DFT results

formula, case, functional, remark, result
H diffusion along the coherent interface of Ir(111) with Ru(0001), "1:1 surface cells in registry, relative rotation 0°, ruthenium strained by 0.5% and 0.5%", RPBE, the same calculation in r2SCAN missed its lab check; an idealized interface, energy of substitutional H relative to the lowest-energy H configuration there 1.04 eV
H migration along the Σ9 (221)[1-10] symmetrical tilt grain boundary in fcc Ir, -, RPBE, the same calculation in r2SCAN missed its lab check, energy of substitutional H relative to the lowest-energy H configuration there 1.10 eV; interstitial hydrogen energy relative to the most stable hydrogen state there 0.00 eV
H diffusion along the Ir(111)/N-terminated WC-type TaN(0001) coincidence interface, "domain-matched at 16:13 surface unit cells, 13.9° twist, TaN carrying strains of 2.7% and 2.7%", r²SCAN, this method missed its lab check; an idealized interface, energy of substitutional H relative to the lowest-energy H configuration there 0.00 eV; interstitial hydrogen energy relative to the most stable hydrogen state there 0.24 eV
H diffusion along the (21-31) twin boundary in hcp Ru, -, r²SCAN, this method missed its lab check, energy of substitutional H relative to the lowest-energy H configuration there 1.31 eV; interstitial hydrogen energy relative to the most stable hydrogen state there 0.00 eV